* diffusion of the interstitial H along the Σ5 (310)[001] symmetric tilt grain boundary in diamond-cubic Si, Q = 0: HSE06 (remark: not checked against measurements) energy of segregation of the defect from the Si bulk (negative when exothermic) -0.51 eV